Calculated properties

| formula | space group | system | functional | remark | result |
|---|---|---|---|---|---|
| Zr<sub>3</sub>Zn<sub>4</sub>In<sub>2</sub> | C2/m, #12 | (010) face, t<sub>film</sub> = 8.8 Å | DFT-HSE06 | - | electronic density of states near the Fermi level (within about 0.2 eV) 0.531 states/eV per atom |
| ScOF | Fddd, #70 | - | DFT-HSE06 | - | calculated largest energy gap near the Fermi level 6.651 eV; calculated E<sub>LUMO</sub> − E<sub>HOMO</sub> 6.651 eV |
| Au<sub>8</sub>Ag<sub>3</sub>Ga<sub>2</sub> | Cmmm, #65 | (110) face, t<sub>film</sub> = 13.9 Å | DFT-r2SCAN | - | electronic density of states near the Fermi level (within about 0.2 eV) 0.256 states/eV per atom |
| Ga7P2As2Sb3 | Cm | neutral Ga-on-Sb antisite (site 2 of 3), 28-atom cell, from the pure elements | DFT-HSE06 | doubtful: it includes the strain energy of another functional's geometry | formation enthalpy 1.6 eV |
| TaPd3 | - | (10-10) film, about 14 Å thick ({10-10} on the underlying hexagonal axes), with Au for the outermost Pd | DFT-PBEsol | - | vacuum work function 5.0 eV |
| Zr2In | P63/mmc | (11-20) surface, 10.0 Å film | vdW-DF3-opt1 | - | vacuum work function 4.3 eV |
| ordered Cd<sub>0.4</sub>Hg<sub>0.4</sub>Zn<sub>0.2</sub>Se | I-4m2, #119 | (100) face, t<sub>film</sub> = 6.4 Å | DFT-r2SCAN | - | calculated electronic band gap 1.1 eV |
| YAg<sub>4</sub>Al<sub>8</sub> | C2/m, #12 | - | vdW-DF3-opt1 | - | electronic density of states near the Fermi level (within about 0.4 eV) 0.308 states/eV per atom |
| ordered Hf<sub>0.5</sub>Zr<sub>0.5</sub>STe | - | neutral Zr vacancy (V<sub>Zr</sub>) in a sheet, supercell size: 36 atoms | HISS | doubtful | IP 6.2 eV |
| Sr<sub>2</sub>AgGe<sub>2</sub> | C2/m, #12 | (001) face, t<sub>film</sub> = 9.8 Å | HISS | - | vacuum work function 3.2 eV |
| TiNiAl<sub>2</sub> | P4/mmm, #123 | (110) face, t<sub>film</sub> = 4.0 Å | MS1 | - | electronic density of states near the Fermi level (within about 0.2 eV) 0.419 states/eV per atom; degree of spin polarisation around E<sub>F</sub> -8.03 %; maximum local spin moment 0.780 μB |
| CaZn<sub>3</sub>Ge<sub>2</sub> | C2/m, #12 | (001) face, t<sub>film</sub> = 13.5 Å | DFT-HSE06 | - | vacuum work function 3.0 eV |
| Zr3AlC2 MAX phase | P63/mmc | Pd substituting for Al, 1 in 6 | DFT-HSE06 | - | electronic density of states near the Fermi level (within about 0.4 eV) 0.257 states/eV per atom |
| AuCu<sub>5</sub>Ga<sub>2</sub> | I4/mmm, #139 | Li dopant on a Cu site (Li<sub>Cu</sub>) (next to 8 Cu and 4 Ga), 1 out of 20 | DFT-PBEsol | - | electronic density of states near the Fermi level (within about 0.4 eV) 0.299 states/eV per atom |
| TiRh<sub>2</sub>Al<sub>3</sub> | P4/mmm, #123 | (110) face, t<sub>film</sub> = 8.3 Å | DFT-HSE06 | - | vacuum work function 4.4 eV |
| Mo<sub>6</sub>Co | I4/mmm, #139 | - | DFT-PBEsol | - | magnetic moment 0.2 μ_B/atom |
| Zr<sub>4</sub>Ti<sub>4</sub>CuAg<sub>3</sub> | Cm, #8 | - | vdW-DF-C09 | doubtful: it includes the strain energy of another functional's geometry | ΔH<sub>f</sub> -0.1 eV/atom |
| Zr<sub>6</sub>PtPd | Pm-3, #200 | - | DFT-r2SCAN | - | electronic density of states near the Fermi level (within about 0.4 eV) 1.059 states/eV per atom |
| Pt<sub>11</sub>In<sub>5</sub> | P2/m, #10 | neutral Pt vacancy (V<sub>Pt</sub>) (site 1 of 7), supercell size: 32 atoms | DFT-PBEsol | - | electronic density of states near the Fermi level (within about 0.4 eV) 0.440 states/eV per atom |
| ordered In<sub>0.4</sub>Ga<sub>0.6</sub>P<sub>0.4</sub>Sb<sub>0.6</sub> | Cm, #8 | (010) face, t<sub>film</sub> = 6.4 Å | DFT-HSE06 | - | E<sub>surf</sub> 0.5 J m-2 |
| VSnPt2Se8 | C2/m | - | rVV10 | - | electronic density of states near the Fermi level (within about 0.4 eV) 0.474 states/eV per atom; G<sub>H</sub> 23.00 GPa; VRH Young's modulus 59.65 GPa; maximum local spin moment 1.499 μB; ν<sub>VRH</sub> 0.297 |
| ordered Mg<sub>2.5</sub>Zn<sub>0.5</sub>Ga<sub>2</sub> | P4/mmm, #123 | neutral Zn on the Ga site (Zn<sub>Ga</sub>) (site 2 of 2), 40-atom supercell, referenced to the pure elements | DFT-HSE06 | doubtful: it includes the strain energy of another functional's geometry | formation enthalpy 0.1 eV |
| Rh5NiIn6 | P2/m | neutral Rh vacancy (site 2 of 3), 24-atom cell | optB88-vdW | - | electronic density of states near the Fermi level (within about 0.4 eV) 0.472 states/eV per atom |
| Y<sub>2</sub>Rh<sub>3</sub>Si | R-3m, #166 | - | DFT-PBEsol | - | electronic density of states near the Fermi level (within about 0.4 eV) 0.508 states/eV per atom |